Ba2Pd6SbTe in C2/m; r2SCAN meta-GGA; calculated band-gap energy 0.00 eV
Ca8In2Ga intermetallic in C2/m; r2SCAN meta-GGA; Ga 4p PDOS per atom integrated over occupied states 3.8; EF-referenced center of mass of the occupied Ga 4p partial DOS -1.19 eV
Rb2MnCl4 (rubidium manganese chloride) in I4/mmm; r2SCAN+U+rVV10 shifted to the HSE06 gap; absorption threshold for vertical transitions at α = 1 μm⁻¹ 5.70 eV; calculated blueshift of the absorption onset from the bandgap 0.30 eV; absorption threshold for vertical transitions at α = 10 μm⁻¹ 6.33 eV; direct absorption coefficient at 589 nm 0.00 per μm; ideal solar cell efficiency for a 0.5 μm thick absorber with direct absorption only 0.0 %
LiScI4 (lithium scandium iodide) in C2/m; r2SCAN+rVV10; effective hole mass for density of states calculations 3.3 m₀; VB effective density of states at 300 K 1.5e+20 cm^-3; energy separation between the two highest valence bands 0.00 eV
YbGa4Ge2 in I4cm; r2SCAN meta-GGA; Yb-5d N(EF) per eV per Yb atom 0.27; Yb-4f N(EF) per eV per Yb atom 0.63; Ga-4s N(EF) per eV per Ga atom 0.044; Ga-4p N(EF) per eV per Ga atom 0.20; Ge-4s N(EF) per eV per Ge atom 0.069; Ge-4p N(EF) per eV per Ge atom 0.34
SrLaON in P4/mmm; r2SCAN shifted to the HSE06 gap; no(589 nm) 2.72; refractive index at 589 nm for light polarized along c 2.24
Ac2GeAt2 in R-3m; r2SCAN+rVV10; density-of-states mass of conduction electrons 2.8 m₀; effective density of states at the conduction band edge at 300 K 1.2e+20 cm^-3; spacing of the two lowest CBs 1.91 eV; effective hole mass 0.87 m₀; effective hole mass for density of states calculations 3.9 m₀; VB effective density of states at 300 K 1.9e+20 cm^-3
Y5In in Cmmm; r2SCAN meta-GGA; formation enthalpy -0.18 eV per atom
Ca2NpN3 (calcium neptunium nitride) in C2/m; r2SCAN meta-GGA; magnetic moment at the Np site 2.00 μ_B
Ti8VSb2 (titanium vanadium antimonide) in Immm, antimony-121 Mössbauer spectra; r2SCAN meta-GGA; Sb isomer shift δ (vs. InSb) 2.76 mm/s; Sb quadrupole coupling constant -2.26 mm/s; Vzz(Sb) 5.16 ×10²¹ V/m²; asymmetry parameter η of the Sb EFG tensor 0.68
Pd4AgGa intermetallic in Cmmm; r2SCAN meta-GGA; C44 75.2 GPa; C55 40.9 GPa; C66 77.2 GPa
CsPuGeS3 in P21/m; r2SCAN+rVV10; VB effective density of states at 300 K 6.7e+20 cm^-3; energy offset ΔE to the next same-spin valence band 0.00 eV; energy separation between the spin-up and spin-down valence-band maxima 0.84 eV
Ta4MoAs4 in I4/m; r2SCAN meta-GGA; intensity reflection coefficient at 450 nm 44 %; intensity reflection coefficient at 550 nm 50 %; intensity reflection coefficient at 633 nm 50 %; intensity reflection coefficient at 650 nm 51 %
La6Co3Bi intermetallic in P21/m; r2SCAN meta-GGA; dNN(La–Co) 2.57 Å; dNN(La–Bi) 3.36 Å
Cs3Rb2IrO6 (cesium rubidium iridium oxide) in C2/m; HSE06 hybrid DFT; calculated Eg (direct) 1.00 eV
La2AgAl3 intermetallic in Cm; r2SCAN meta-GGA; average net Bader charge per La atom 1.29 e; average net Bader charge per Ag atom -1.36 e; average net Bader charge per Al atom -0.41 e